DFT results

compound & case & method & remark & desorption energy of the etching product [eV] \\
\hline
a-HfF4 & reaction Hf(acac)3* + F* → Hf vacancy + HfF(acac)3(g) at a top Hf atom (originally bonded to 6 F), cell area 1.39 nm² & r2SCAN+rVV10 & not checked against measurements; a state may be metastable; crowded by its periodic images; includes a rearrangement of the surface; one site of one small amorphous model & 3.47 \\
fluorinated α-Al2O3(0001) with 10.2×10¹⁴ F/cm² & reaction Al(NMe2)2* + F* → Al vacancy + AlF(NMe2)2(g) at a top Al atom (originally bonded to 3 F and 3 O), with surface reconstruction, 1.37 nm² surface cell & HSE06-D3(BJ)//r2SCAN+rVV10 & not checked against measurements; the starting site has a lower form; the surface has many rebuilt forms, and lower ones may exist & 6.10 \\
InF3(01-12) & reaction In(py)2* + 3 F* → In vacancy + InF3(py)2(g) (py = pyridine) at a top In atom (originally bonded to 6 F), cell area 1.17 nm² & RPBE//r2SCAN+rVV10 & not checked against measurements; a state may be metastable; crowded by its periodic images & 1.90 \\
α-PdCl2(110) & reaction Pd(NH3)2* + 2 Cl* → Pd vacancy + PdCl2(NH3)2(g) at a top Pd atom (originally bonded to 4 Cl), 1.55 nm² cell & HSE06-D3(BJ)//r2SCAN+rVV10 & not checked against measurements & 3.51 \\
(-111) surface of β-ZrF4 & reaction Zr(acac)3* + F* → Zr vacancy + ZrF(acac)3(g) at a top Zr atom (originally bonded to 6 F), cell area 1.80 nm² & rev-vdW-DF2//r2SCAN+rVV10 & not checked against measurements & 2.20 \\
Co(0001) surface with an adatom & reaction Co(CO)* → Co(CO)(g) at the added Co atom (originally bonded to 3 Co), cell area 1.31 nm² & RPBE//r2SCAN+rVV10 & not checked against measurements; a state may be metastable & 2.82 \\
pristine monoclinic HfO2(-111) & reaction Hf(CF3COO)4* + 4 H* (on O) → Hf vacancy holding 4 H + Hf(CF3COO)4(g) at a top Hf atom (originally bonded to 6 O), cell area 1.31 nm² & rev-vdW-DF2//r2SCAN+rVV10 & not checked against measurements; a state may be metastable & 5.54 \\
a-AlOF & reaction Al(py)* + 3 F* → Al vacancy + AlF3(py)(g) (py = pyridine) at a top Al atom (originally bonded to 4 F and 2 O), with surface reconstruction, 1.39 nm² surface cell & rev-vdW-DF2//r2SCAN+rVV10 & not checked against measurements; a state may be metastable; one site of one small amorphous model & 4.18 \\
ZnF2(110) & reaction Zn(py)* + 2 F* → Zn vacancy + ZnF2(py)(g) (py = pyridine) at a top Zn atom (originally bonded to 5 F), cell area 1.65 nm² & HSE06-D3(BJ)//r2SCAN+rVV10 & not checked against measurements & 4.09 \\
fluorinated bixbyite In2O3(111), with 3.4 F per nm² & reaction InBr2* + F* → In vacancy + InFBr2(g) at a top In atom (originally bonded to 3 O and 3 F), 1.78 nm² cell & HSE06-D3(BJ)//r2SCAN+rVV10 & not checked against measurements; a state may be metastable & 5.79 \\
chlorinated monoclinic HfO2(-111), with 9.2 Cl per nm² & reaction Hf(THF)* + 4 Cl* → Hf vacancy + HfCl4(THF)(g) at a top Hf atom (originally bonded to 4 O and 3 Cl), 1.31 nm² cell & ωB97M-V//r2SCAN+rVV10 & not checked against measurements; includes the strain of a crowded layer; may include a rearrangement of the surface & 2.10 \\
a-AlF3 & reaction AlBr2* + F* → Al vacancy + AlFBr2(g) at a top Al atom (originally bonded to 5 F), cell area 1.39 nm² & ωB97M-V//r2SCAN+rVV10 & not checked against measurements; one site of one small amorphous model & 3.84 \\
six-coordinated surface site of GaF3(01-12) & reaction GaCl2* + F* → Ga vacancy + GaFCl2(g) at a top Ga atom (originally bonded to 6 F), cell area 2.01 nm² & r2SCAN+rVV10 & not checked against measurements; a state may be metastable & 3.91 \\
CoCl2(10-14) & reaction Co(CO)* + 2 Cl* → Co vacancy + CoCl2(CO)(g) at a top Co atom (originally bonded to 5 Cl), cell area 1.49 nm² & RPBE//r2SCAN+rVV10 & not checked against measurements; another spin state is close in energy & 0.35 \\
β-Ga2O3(010) slab with a fluorinated surface holding 11.6 F per nm² & reaction GaBr* + 2 F* → Ga vacancy + GaF2Br(g) at a top Ga atom (originally bonded to 3 F and 2 O), cell area 1.37 nm² & HSE06-D3(BJ)//r2SCAN+rVV10 & not checked against measurements; the surface is metastable, as it has a lower form & 4.51 \\
MgF2(110) & reaction Mg(NH3)2* + 2 F* → Mg vacancy + MgF2(NH3)2(g) at a top Mg atom (originally bonded to 5 F), 1.58 nm² cell & ωB97M-V//r2SCAN+rVV10 & not checked against measurements; a state may be metastable & 5.21 \\